Pd3In (Pmmn, no. 59)
functional: r2SCAN meta-GGA
length of lattice vector a: 4.611 Å
b-axis length: 5.812 Å
unit cell dimension c: 4.774 Å

AuHgS (001) surface (C2/m, no. 12), 6.5 Å thin film
functional: DFT (PBEsol)
remark: doubtful: the k-mesh, or the interpolation on it, may be too coarse
work function φ: 4.64 eV